Simulation summary

reaction Sc(acac)3(g) + SiHCl3(g) → ScSi(s) + 9/2 C2H2(g) + 6 CO(g) + 5 H2(g) + 3 HCl(g), acac: acetylacetonate | ωB97M-V with measured sublimation enthalpies and rev-vdW-DF2's formation energy of the solid (remark: this method missed its lab check) | enthalpy change of the reaction at 298 K 23.41 eV
W(CH$_{3}$)$_{6}$/CH$_{3}$CH$_{2}$OH process for W, W(CH$_{3}$)$_{6}$(g) + 3 CH$_{3}$CH$_{2}$OH(g) → W(s) + 3 CH$_{3}$CHO(g) + 6 CH$_{4}$(g) | ωB97M-V with measured sublimation enthalpies (remark: this method missed its lab check) | enthalpy change of the reaction at 298 K -5.35 eV
reaction 5 MoH2Cp2(g) + 6 SiH2I2(g) → Mo5Si3(s) + 10 CpH(g) + 3 SiI4(g) + 6 H2(g) | ωB97M-V with measured sublimation enthalpies and rev-vdW-DF2's formation energy of the solid (remark: this method missed its lab check) | enthalpy change of the reaction at 298 K -5.26 eV
reaction 21/2 [AlH(CH3)2]2(g) + 3 [CuI]3(g) → Cu9Al4(s) + 8 Al(CH3)3(g) + 9 Al(CH3)2I(g) + 21/2 H2(g) | CCSD(T) with measured sublimation enthalpies and rev-vdW-DF2's formation energy of the solid | enthalpy change of the reaction at 298 K -1.69 eV
reaction 2 NiCp2(g) + 3/2 [AlCl3]2(g) + 13/2 H2(g) → Ni2Al3(s) + 4 CpH(g) + 9 HCl(g) | ωB97M(2) with measured sublimation enthalpies and rev-vdW-DF2's formation energy of the solid (remark: the same calculation in ωB97M-V missed its lab check) | enthalpy change of the reaction at 298 K 8.56 eV
the reaction Co(tmeda)Cl2(g) + 2/3 Al(CH3)3(g) → Co(s) + 2/3 AlCl3(g) + CH3N(CH3)CHCHN(CH3)CH3(g) + 2 CH4(g), tmeda: tetramethylethylenediamine | ωB97M-V with measured sublimation enthalpies (remark: this method missed its lab check) | enthalpy change of the reaction at 298 K -0.84 eV
reaction Rh(cod)Cp(g) + 5/4 CH3OH(g) → Rh(s) + 13/8 cod(g) + 5/4 HCHO(g), cod: 1,5-cyclooctadiene | CCSD(T) with measured sublimation enthalpies | enthalpy change of the reaction at 298 K 0.80 eV
reaction 1/2 [RuF5]2(g) + 6 Al(CH3)3(g) → RuAl(s) + 5 Al(CH3)2F(g) + 8 CH3(g) | ωB97M(2) with measured sublimation enthalpies and rev-vdW-DF2's formation energy of the solid (remark: the same calculation in ωB97M-V missed its lab check) | enthalpy change of the reaction at 298 K 1.06 eV
reaction Ni(iPr-dad)2(g) + 15/2 AlI3(g) → NiAl(s) + 13/2 AlI(g) + 6 C2H2(g) + 4 HCN(g) + 16 HI(g), iPr-dad: 1,4-diisopropyl-1,4-diazabutadiene | ωB97M(2) with measured sublimation enthalpies and rev-vdW-DF2's formation energy of the solid (remark: the same calculation in ωB97M-V missed its lab check) | enthalpy change of the reaction at 298 K 43.73 eV
reaction Ir(hfac)(CO)2(g) + CH3CH2I(g) + 3/2 H2(g) → Ir(s) + 2 CF3CHO(g) + C2H2(g) + 2 CO(g) + CH4(g) + HI(g), hfac: hexafluoroacetylacetonate | ωB97M-V with measured sublimation enthalpies (remark: this method missed its lab check) | enthalpy change of the reaction at 298 K 3.06 eV
reaction Ni(CH2CHCH2)Cp(g) + 77/10 O2(g) → Ni(s) + 37/5 CO2(g) + 3/5 CO(g) + 5 H2(g) | CCSD(T) with measured sublimation enthalpies | enthalpy change of the reaction at 298 K -32.70 eV
reaction Pt(MeCp)(CH3)3(g) + 26 O3(g) → Pt(s) + 9 CO2(g) + 26 O2(g) + 8 H2O(g) | ωB97M(2) with measured sublimation enthalpies (remark: the same calculation in ωB97M-V missed its lab check) | enthalpy change of the reaction at 298 K -105.65 eV
reaction MoO2(acac)2(g) + 1/2 CH3OH(g) → Mo(s) + 13/2 CO(g) + 4 CH4(g), acac: acetylacetonate | CCSD(T) with measured sublimation enthalpies | enthalpy change of the reaction at 298 K 2.88 eV
reaction Ni(EtCp)2(g) + 2 SiH2I2(g) → NiSi2(s) + 2 cyclo[C(CHCH3)CHCHCHCH](g) + 3 H2(g) + 2 I2(g) | ωB97M-V with measured sublimation enthalpies and rev-vdW-DF2's formation energy of the solid (remark: this method missed its lab check) | enthalpy change of the reaction at 298 K 3.14 eV
reaction Cu(hfac)(vtms)(g) + 2 Al(CH3)3(g) + 2 H2(g) → CuAl(s) + Al(hfac)(CH3)2(g) + vtms(g) + 4 CH4(g), hfac: hexafluoroacetylacetonate, vtms: vinyltrimethylsilane, SiC5H12 | ωB97M(2) with measured sublimation enthalpies and rev-vdW-DF2's formation energy of the solid (remark: the same calculation in ωB97M-V missed its lab check) | enthalpy change of the reaction at 298 K -4.43 eV
the reaction Co(EtCp)2(g) + AlCl3(g) + 13/2 H2(g) → CoAl(s) + 7 C2H4(g) + 3 HCl(g) | ωB97M-V with measured sublimation enthalpies and rev-vdW-DF2's formation energy of the solid (remark: this method missed its lab check) | enthalpy change of the reaction at 298 K 3.41 eV